crystal & case & functional & remark & ΔE_removal at the most favorable site found, with any ligands drawn from the surface [eV] \\
\hline
Si(100)-(2×1) slab with one H per dimer atom, after 3.4 HF molecules per nm² are adsorbed & removal of one surface atom as SiF2(g), surface unit cell of 1.18 nm² & rev-vdW-DF2//r2SCAN+rVV10 & not checked against measurements; a rebuilt layer, which a real surface needn't reach; an upper bound & 1.83 \\